Simulation summary

- trigonal GaAl2P3 (space group P3m1, No. 156), with the lattice vectors of GaAl2As3: GGA-PBE (remark: doubtful) average high-frequency dielectric constant 9.750
- orthorhombic SnGeO4 (space group Cmmm, No. 65): GGA-PBE (remark: doubtful) average high-frequency dielectric constant 4.869
- O2-type lithium cobalt dioxide, under biaxial strain of -0.75% in the (0001) plane: GGA-PBEsol (remark: doubtful) average high-frequency dielectric constant 8.752, orientationally averaged refractive index in the long-wavelength limit 2.958
- trigonal Ga5YN6 (space group P3m1, No. 156): r²SCAN average high-frequency dielectric constant 6.059, orientationally averaged refractive index in the long-wavelength limit 2.462
- trigonal Ga2AlPAs2 (space group P3m1, No. 156), under biaxial strain of +1.5% in the (11-20) plane: r²SCAN (remark: doubtful) average high-frequency dielectric constant 9.945, orientationally averaged refractive index in the long-wavelength limit 3.154
- wurtzite gallium mononitride, under biaxial strain of +1.5% in the (0001) plane: PBE+D3(BJ) average high-frequency dielectric constant 6.138, orientationally averaged refractive index in the long-wavelength limit 2.478 [experiment: unstrained GaN (P63mc): electronic permittivity = 5.3; unstrained GaN (wurtzite, P63mc): refractive index = 2.3 (at 1550 nm)]
- BaSnP2O8 (space group C2/m), -3% uniaxial strain along [010]: GGA-PBE average high-frequency dielectric constant 2.913, orientationally averaged refractive index in the long-wavelength limit 1.707
- monoclinic PdBr2 (palladous bromide) (space group C2/c, No. 15), sheared by +2.4% between the [001] and [010] axes: PBE+D3(BJ) (remark: doubtful) average high-frequency dielectric constant 7.063, orientationally averaged refractive index in the long-wavelength limit 2.658
- tetragonal Ca2ZnN2 (space group I4/mmm, No. 139): GGA-PBE (remark: doubtful) average high-frequency dielectric constant 6.312, orientationally averaged refractive index in the long-wavelength limit 2.513
- rhombohedral GaP (gallium monophosphide) (space group R-3m, No. 166), under biaxial strain of +1.2% in the (0001) plane: GGA-PBEsol (remark: doubtful) average high-frequency dielectric constant 12.73, orientationally averaged refractive index in the long-wavelength limit 3.567 [experiment: unstrained GaP (F-43m): electronic permittivity = 9.075 (single crystal), refractive index = 3.45 (300 K)]
- corundum-type diindium trioxide: GGA-PBE (remark: doubtful) average high-frequency dielectric constant 5.255, orientationally averaged refractive index in the long-wavelength limit 2.292 [experiment: In2O3 (bixbyite, Ia-3): electronic permittivity = 4.6; In2O3 (cubic, Tl2O3 type, Ia-3): refractive index = 2.08 (at 589.3 nm)]
- rutile-type silicon(IV) oxide, +1.5% uniaxial strain parallel to [100]: PBE+D2 average high-frequency dielectric constant 3.453 [experiment: unstrained SiO2 (amorphous): electronic permittivity = 2.15 (high-frequency dielectric constant)]
- InAlN2 (space group P3m1): GGA-PBE (remark: doubtful) average high-frequency dielectric constant 6.587
- rock-salt strontium monosulfide (space group Fm-3m, No. 225): LDA average high-frequency dielectric constant 4.995, orientationally averaged refractive index in the long-wavelength limit 2.235, optical birefringence (extraordinary minus ordinary) 0.000 [experiment: electronic permittivity = 4.36 (rock-salt), refractive index = 2.107 (at 589 nm, 298 K)]
- c-Zr3N4 (space group I-43d): GGA-PBEsol (remark: doubtful) average high-frequency dielectric constant 13.25, orientationally averaged refractive index in the long-wavelength limit 3.640 [experiment: Zr3N4 (phase not stated): refractive index = 3.2]
- trigonal BaAlGeH (space group P3m1, No. 156), -1.5% uniaxial strain parallel to [0001]: GGA-PBEsol (remark: doubtful) average high-frequency dielectric constant 15.71, orientationally averaged refractive index in the long-wavelength limit 3.963
- monoclinic In2ScBN4 (space group Cm, No. 8): GGA-PBEsol (remark: doubtful) average high-frequency dielectric constant 8.343, orientationally averaged refractive index in the long-wavelength limit 2.889
- trigonal CdZn2Te3 (space group P3m1, No. 156), -2% uniaxial strain parallel to [1-100]: GGA-PBE (remark: doubtful) average high-frequency dielectric constant 9.156, orientationally averaged refractive index in the long-wavelength limit 3.026
- monoclinic GeHf5N8 (space group Pm, No. 6): r²SCAN average high-frequency dielectric constant 6.052, orientationally averaged refractive index in the long-wavelength limit 2.460
- tetragonal Al3As2Sb (space group I-4m2, No. 119), under biaxial strain of -1% in the (001) plane: GGA-PBE (remark: doubtful) average high-frequency dielectric constant 10.65, orientationally averaged refractive index in the long-wavelength limit 3.263
- cubic SnO2 (tin(IV) oxide) (space group Fd-3m, No. 227): GGA-PBEsol average high-frequency dielectric constant 2.822, orientationally averaged refractive index in the long-wavelength limit 1.680, optical birefringence (extraordinary minus ordinary) 0.000 [experiment: SnO2 (cassiterite (rutile), P42/mnm): size of the birefringence = 0.097 (at 589 nm); SnO2 (rutile, P42/mnm): electronic permittivity = 3.9, refractive index = 1.9968 (tetragonal)]
- trigonal Se (elemental selenium) (space group P3_121, No. 152), under biaxial strain of +3% in the (0001) plane: PBE+D3(BJ) (remark: doubtful) average high-frequency dielectric constant 16.65 [experiment: unstrained Se (trigonal, P3121): electronic permittivity = 12 (along c, far-infrared reflectivity)]
- cubic BaF2 (barium difluoride) (space group Fm-3m, No. 225), with the lattice vectors of SrF2: GGA-PBE average high-frequency dielectric constant 2.525, orientationally averaged refractive index in the long-wavelength limit 1.589, optical birefringence (extraordinary minus ordinary) 0.000 [experiment: unstrained BaF2 (cubic, Fm-3m): refractive index = 1.4744 (single crystal, at 589 nm, 298 K); unstrained BaF2 (fluorite, Fm-3m): electronic permittivity = 2.17 (298 K)]
- Cu4OS (space group P-43m), +2% uniaxial strain along [111]: GGA-PBEsol (remark: doubtful) average high-frequency dielectric constant 9.969, orientationally averaged refractive index in the long-wavelength limit 3.157